First-principles data

(0001) face of wurtzite-structure ZnO after hydroxylation, carrying 5.6 OH bridges per nm², C atom (bonded to H and 2 O, and to O of the surface) of intact adsorbed HCOOH, adsorbate coverage of 0.92 per nm²
functional: HSE06 ΔSCF on r2SCAN+rVV10 geometries
remark: not checked against measurements; the slab has an unscreened polarization field; at best metastable, as a reacted form is lower; a bond of the surface opens
C 1s binding energy shift vs. gaseous HCOOH (reference C bonded to H and 2 O): -3.40 eV

adsorbate-free cubic-phase TaN(100) with structural distortion, C atom (bonded to 3 C) of intact adsorbed Ru(EtCp)2, adsorbate coverage of 0.65 per nm²
functional: RPBE ΔSCF on r2SCAN+rVV10 geometries
remark: not checked against measurements; the thin slab distorts; the surface is metastable, as it has a lower form; a lower magnetic state wasn't used; partly dissociated, with a bond stretched by over 18%; the slab is probably too thin, so it may be 0.4 eV off; a bond of the surface opens
core-level C 1s binding-energy shift (relative to C bonded to 3 C and Ru in gaseous Ru(EtCp)2, after adding the adsorbate-free surface's work function): -2.57 eV

fluorine-terminated m-HfO₂(001) with a bridging F density of 7.6 nm⁻², C atom (bonded to 3 F and C; C-F 1.31 to 1.42 Å, C-C 1.55 Å) of intact adsorbed hexafluoroacetylacetone (enol), adsorbate coverage of 0.95 per nm²
functional: r2SCAN ΔSCF on r2SCAN+rVV10 geometries
remark: not checked against measurements; one of several forms of this termination; the surface is metastable, as it has a lower form; at best metastable, as a reacted form is lower
ΔBE(C 1s) vs. Hhfac(g) (C bonded to 3 F and C, heavy neighbors at 1.34, 1.34, 1.34, 1.52 Å): -0.66 eV
initial-state part of the C 1s shift (relative to C bonded to 3 F and C in gaseous Hhfac, 1.34, 1.34, 1.34 and 1.52 Å from its heavy neighbours): 0.53 eV
final-state (screening) part of the C 1s shift (relative to C bonded to 3 F and C in gaseous Hhfac, 1.34, 1.34, 1.34 and 1.52 Å from its heavy neighbours): -1.19 eV

SiO₂ layer on the 4H-SiC(11̄00) surface, C atom (bonded to 1 C at 1.73 Å and 3 Si at 1.90 to 2.00 Å; bonded to the added C; 1.2 Å into the 4H-SiC from the interface) at C on Si's site (charge 0; 2.0 Å into the 4H-SiC from the interface) in a stack
functional: PBEsol ΔSCF on HSE06 geometries
remark: atoms' shifts narrowly missed their lab check; one small model of the interface
ΔE_B(C 1s) relative to the mean E_B inside the 4H-SiC without the defect: 0.78 eV
ΔE_init(C 1s) relative to the mean binding energy inside defect-free 4H-SiC: 0.83 eV
final-state shift ΔE_final(C 1s) vs. the mean line inside defect-free 4H-SiC: -0.05 eV

bare Mo(110), C atom (bonded to H and 2 C, and to 3 Mo of the surface) of intact adsorbed MgCp2, coverage 0.89 per nm²
functional: RPBE ΔSCF on r2SCAN+rVV10 geometries
remark: not checked against measurements; partly dissociated, with a bond stretched by over 18%
core-level C 1s binding-energy shift (relative to C bonded to H, 2 C and Mg in gaseous MgCp2, after adding the adsorbate-free surface's work function): -0.49 eV

(101) face of alpha-cristobalite SiO₂ carrying 4.9 hydroxyls per square nanometre as single silanols, C atom (in C6H18N3O3Zr; bonded to 2 H, N and O) of the adsorbed product of the step O-Zr(NMe2)3* + O3 → O-Zr(NMe2)2(NMeCH2-OOOH)* (earlier: Zr(NMe2)4 binds at O-H and loses NMe2 as HNMe2), adsorbate coverage of 0.61 per nm²
functional: HSE06 ΔSCF on r2SCAN+rVV10 geometries
remark: not checked against measurements; the product may have lower forms
shift in C 1s binding energy from C bonded to 3 H and N in gas-phase Zr(NMe2)4 (mean over 8 atoms): 1.86 eV

2×1-reconstructed Si(100) slab with both atoms of every dimer singly H-terminated, C atom (in C5H12CuNO; bonded to 2 H, N and C) of the adsorbed product of the step Si-H* + Cu(dmap)2 → Si-Cu(dmap)* + Hdmap (dmap = 1-dimethylamino-2-propoxo), adsorbate coverage of 0.85 per nm²
functional: HSE06 ΔSCF on r2SCAN+rVV10 geometries
remark: not checked against measurements; the product may have lower forms
C 1s XPS peak shift in binding energy, referenced to C with 4 bonded H neighbours in CH₄ vapour: -0.52 eV

bare Cu(110), C atom (in C2H5; bonded to 2 H and C, and to 2 Cu of the surface) of the adsorbed product of the step ZnEt2 → ZnEt* + Et*, coverage 0.93 per nm²
functional: r2SCAN ΔSCF on r2SCAN+rVV10 geometries
remark: not checked against measurements; the product may have lower forms
ΔBE (C 1s, adsorbate-free surface WF added) vs. C bonded to 3 H and C in DEZn gas: -2.46 eV
initial-state part of the C 1s shift (relative to C bonded to 3 H and C in gaseous ZnEt2, after adding the adsorbate-free surface's work function): 1.04 eV
final-state (screening) part of the C 1s shift (relative to C bonded to 3 H and C in gaseous ZnEt2, after adding the adsorbate-free surface's work function): -3.50 eV